First-principles data

DFT-PBEsol predicts that a cell of 16 CaO formula units in the NaCl structure with 4 Sr substituting for Ca (single quasi-random supercell, zero stress) (remark: not checked against measurements) has an energy relative to 0.75 rock-salt CaO + 0.25 rock-salt SrO of 49.9 meV per formula unit.